Simulation summary

baddeleyite-type HfO$_{2}$, V$_\text{Hf}$-H$_\text{i}$, defect charge -1, O site with CN = 3, C1 point symmetry by RPBE at r2SCAN's lattice (remark: the structure may be metastable in r2SCAN; the structure changed as it relaxed) => H–O bond length at the defect 0.978 Å, H···O distance from the defect H atom to the nearest acceptor it points toward 2.155 Å, O–O bond length at the defect 1.479 Å
HfZrO$_{4}$ in Pc, monoclinic, H$_\text{i}$-O$_\text{i}$, orthorhombic (polar), (001) planes occupied alternately by Hf and Zr, defect charge +1, O site with CN = 3, C1 local symmetry by HSE06 at r2SCAN's lattice => H–O bond length at the defect 0.966 Å, H···O distance from the defect H atom to the nearest acceptor it points toward 2.118 Å, O–O bond length at the defect 1.418 Å
wurtzite ZnO in P6$_{3}$mc, hexagonal, Cu$_\text{Zn}$-H$_\text{i}$, charge state +1, Cs symmetry by r2SCAN => H–O bond length at the defect 0.973 Å, H···O distance from the defect H atom to the nearest acceptor it points toward 2.517 Å, total spin moment m$_{spin}$ 1 μ_B
rutile SnO$_{2}$, In$_\text{Sn}$-H$_\text{i}$, q = 0, point group C1 by r2SCAN => H–O bond length at the defect 0.983 Å, H···O distance from the defect H atom to the nearest acceptor it points toward 2.069 Å, total spin moment m$_{spin}$ 0 μ_B
low quartz (SiO$_{2}$), Sn$_\text{Si}$-H$_\text{i}$, q = +1, point group C1 by HSE06 at r2SCAN's lattice => H–O bond length at the defect 0.987 Å, H···O distance from the defect H atom to the nearest acceptor it points toward 2.01 Å
hafnon (HfSiO$_{4}$), Y$_\text{Hf}$-H$_\text{i}$, q = 0, point group C1 by RPBE at r2SCAN's lattice => H–O bond length at the defect 1.002 Å, H···O distance from the defect H atom to the nearest acceptor it points toward 1.83 Å
monoclinic ZrO$_{2}$ in P2$_{1}$/c, monoclinic, V$_\text{Zr}$-H$_\text{i}$, q = -3, point group C1 by HSE06 at r2SCAN's lattice (remark: the structure may be metastable in r2SCAN) => H–O bond length at the defect 0.977 Å, H···O distance from the defect H atom to the nearest acceptor it points toward 1.884 Å
hexagonal La$_{2}$O$_{3}$ in P-3m1, trigonal, H$_\text{i}$ defect, charge state +1, Cs symmetry by HSE06 at r2SCAN's lattice (remark: the structure may be metastable in r2SCAN) => H–O bond length at the defect 0.968 Å, H···O distance from the defect H atom to the nearest acceptor it points toward 2.001 Å